compound & space group & system & functional & result \\
\hline
Zr3CTe & No. 63 & - & r²SCAN & elastic shear modulus 72 GPa; Young modulus 183 GPa \\
Li3Ag3Sn & No. 160 & (11-20) face & r²SCAN+rVV10 & γ_surf 0.9 J/m^2 \\